Computed values

formula, case, functional, remark, result
H2O2* → 2 OH* on Cp-precovered Ir(111) (1.9 Cp/nm²), slab area 1.61 × 10⁻¹⁴ cm² per cell, optB88-vdW//rev-vdW-DF2, the same calculation in rev-vdW-DF2 missed its lab check on clean surfaces' barriers; the layer has a lower arrangement that the search missed, Ea from the adsorbed reactant 0.00 eV; transition-state energy relative to the separately adsorbed products 2.59 eV
the reaction (CH3)2NNH2* → N(CH3)2* + NH2* on Ru(0001) precovered with 2.9 CH2CHCH2 per nm², 1.02 nm² cell, RPBE//rev-vdW-DF2, "the reactant is unbound in this method, so this means little", Ea from the adsorbed reactant 0.54 eV